Computed values

With RPBE//r2SCAN+rVV10, we obtain for the reaction 1/2 F2(g) → F(surface) on initially clean Si(100)-p(2×2) with buckled dimers after adsorption of 10.2 F atoms per nm² (1.18 nm² cell) (remark: r2SCAN+rVV10 missed its lab check on metals; a rebuilt layer, which a real surface needn't reach) a mean reaction energy between zero coverage and this coverage of -4.13 eV and a mean energy change of the reaction on going from 8.5 nm⁻² to this coverage of -3.64 eV.
With RPBE//r2SCAN+rVV10, we obtain for the reaction Br(g) → Br(surface) on initially bare Al(111), after adsorbing 10.9 Br per nm² (0.83 nm² cell) (remark: r2SCAN+rVV10 missed its lab check; a rebuilt layer, which a real surface needn't reach) a mean reaction energy between zero coverage and this coverage of -2.51 eV.
With r2SCAN+rVV10, we obtain for the reaction N(surface) + 3/2 F2(g) → 3 F(surface) + 1/2 N2(g) on initially clean β-Si₃N₄(10-10) with 1.5 N/nm² replaced by F (3 F per N) (1.32 nm² cell) (remark: not checked against measurements; a rebuilt layer, which a real surface needn't reach) a mean reaction energy between zero coverage and this coverage of -15.38 eV.
Calculations on the reaction O(surface) + Cl2(g) → 2 Cl(surface) + 1/2 O2(g) on chlorine-modified α-Al₂O₃(0001) (0.7 O/nm² of the bare surface replaced, each by 2 Cl) (1.37 nm² cell) with HSE06//r2SCAN+rVV10 (remark: not checked against measurements) yield a mean reaction energy between zero coverage and this coverage of -1.01 eV.
With HSE06//r2SCAN+rVV10, we obtain for the reaction HCl(g) → HCl(surface, split or whole) on hydroxylated bixbyite In₂O₃(111) (3.4 bridging OH/nm²) after adsorption of 4.5 HCl/nm² (1.78 nm² cell) (remark: not checked against measurements; a rebuilt layer, which a real surface needn't reach) a mean reaction energy between zero coverage and this coverage of -1.35 eV and a mean energy change of the reaction on going from 3.4 nm⁻² to this coverage of -0.94 eV.
With RPBE//r2SCAN+rVV10, we obtain for the reaction O(surface) + Cl2(g) → 2 Cl(surface) + 1/2 O2(g) on initially bare a-HfO₂ after replacement of 7.5 O/nm² with Cl (2 Cl per O replaced) (1.20 nm² cell) (remark: not checked against measurements; a rebuilt layer, which a real surface needn't reach; one patch of a glass that a learned potential made; the slab may be too thin) a mean reaction energy between zero coverage and this coverage of 0.02 eV.
Calculations on the reaction Br(g) → Br(surface) on Br adsorbed on clean RuAl(110), coverage 4.0 nm⁻² (1.00 nm² cell) with RPBE//r2SCAN+rVV10 (remark: r2SCAN+rVV10 missed its lab check; r2SCAN+rVV10's magnetism here may be an artefact) yield a mean reaction energy between zero coverage and this coverage of -2.78 eV.
With HSE06//r2SCAN+rVV10, we obtain for the reaction HCl(g) → HCl(surface, split or whole) on rutile-type TiO₂(110) slab with 5.2 HCl per nm² adsorbed on its originally bare surface (1.15 nm² cell) (remark: not checked against measurements; a rebuilt layer, which a real surface needn't reach; sensitive to the slab's thickness) a mean reaction energy between zero coverage and this coverage of -0.84 eV and a mean energy change of the reaction on going from 3.5 nm⁻² to this coverage of -0.52 eV.
Calculations on the reaction S(g) → S(surface) on Mo(110) slab, initially bare, with S surface coverage of 7.2 atoms per square nanometre (0.84 nm² cell) with r2SCAN+rVV10 (remark: this method missed its lab check) yield a mean reaction energy between zero coverage and this coverage of -6.25 eV.
Calculations on the reaction 1/2 Br2(g) → Br(surface) on initially bare Si0.5Ge0.5(100), with buckled dimers (p(2×2)), after adsorbing 1.6 Br per nm² (1.23 nm² cell) with RPA@PBEsol//r2SCAN+rVV10 (remark: r2SCAN+rVV10 missed its lab check on metals; one random arrangement of the alloy) yield a mean reaction energy between zero coverage and this coverage of -2.09 eV.
Calculations on the reaction HCl(g) → Cl(surface) + 1/2 H2(g) on monolayer MoS2, after adsorbing 11.5 Cl per nm² (1.40 nm² cell) with rev-vdW-DF2//r2SCAN+rVV10 (remark: not checked against measurements; a rebuilt layer, which a real surface needn't reach) yield a mean reaction energy between zero coverage and this coverage of 0.87 eV.
Calculations on the reaction HF(g) → HF(surface, split or whole) on initially bare AlN(10-10), after adsorbing 3.2 HF per nm² (0.93 nm² cell) with RPBE//r2SCAN+rVV10 (remark: not checked against measurements) yield a mean reaction energy between zero coverage and this coverage of -3.20 eV and a mean energy change of the reaction on going from 2.2 nm⁻² to this coverage of -2.90 eV.
Calculations on the reaction NH2(surface) + 1/2 Cl2(g) → Cl(surface) + 1/2 N2(g) + H2(g) on rearranged form of α-cristobalite SiO2(101) with NH2, after replacing 1.2 NH2 per nm² by Cl (1.63 nm² cell) with RPBE//r2SCAN+rVV10 (remark: not checked against measurements; the surface is metastable, as it has a lower form) yield a mean reaction energy between zero coverage and this coverage of -0.51 eV.
Calculations on the reaction HBr(g) → Br(surface) + 1/2 H2(g) on initially bare TiN(100), after adsorbing 1.4 Br per nm² (0.71 nm² cell) with rev-vdW-DF2//r2SCAN+rVV10 (remark: not checked against measurements) yield a mean reaction energy between zero coverage and this coverage of -1.75 eV.
With RPBE//r2SCAN+rVV10, we obtain for the reaction Cl(g) → Cl(surface) on Cu(110) slab, initially bare, with Cl surface coverage of 16.7 atoms per square nanometre (0.72 nm² cell) (remark: r2SCAN+rVV10 missed its lab check; a rebuilt layer, which a real surface needn't reach) a mean reaction energy between zero coverage and this coverage of -2.41 eV.
With r2SCAN+rVV10, we obtain for the reaction HF(g) → F(surface) + 1/2 H2(g) on initially bare Ir(111), after adsorbing 5.2 F per nm² (0.76 nm² cell) (remark: this method missed its lab check) a mean reaction energy between zero coverage and this coverage of 0.17 eV.